Computed values

scheelite-type hafnium germanate / HSE / computed minimum vertical band gap: 6.389 eV
(010) monoclinic Al<sub>5</sub>P<sub>4</sub>As surface (Cm), thickness t = 5.8 Å / GGA-PBEsol / computed minimum vertical band gap: 0.509 eV
ZnSbI (Cmcm), sheet, 2 layers / HSE06+D3 / computed minimum vertical band gap: 1.317 eV
orthorhombic lanthanum copper oxide (LaCuO<sub>3</sub>) (Ama2), (010) face, thickness t = 19.0 Å / HSE / computed minimum vertical band gap: 2.312 eV
orthorhombic HgZn<sub>4</sub>S<sub>3</sub>Se<sub>2</sub> (Imm2) / GGA-PBEsol / computed minimum vertical band gap: 0.930 eV
MgCdZnTe3, (010) film, about 9 Å thick (on the ordered crystal's own axes) / vdW-DF-C09 / computed minimum vertical band gap: 2.125 eV
(110) orthorhombic Cd<sub>2</sub>SeTe surface (Pmc2<sub>1</sub>), thickness t = 11.5 Å / vdW-DF3-opt1 / computed minimum vertical band gap: 1.085 eV
RaCd2As2 (P-3m1), (11-20) surface, 4.5 Å film / HSE / computed minimum vertical band gap: 1.385 eV